First-principles data

Task: estimate the DFT (PBEsol) result for Co₂FeRh₆Ti₃ (space group C2/m, No. 12) (remark: not the ground state).
Answer: enthalpy of mixing ΔH_mix from the P4/mmm end members TiRh₂Co and TiRh₂Fe -1.707 meV atom⁻¹, Poisson's ratio (Voigt–Reuss–Hill average) 0.283, longitudinal sound velocity v_l (polycrystalline) 6.326 km/s, transverse wave speed c_T in a polycrystalline solid 3.482 km/s and θ_D from elastic constants 491.6 K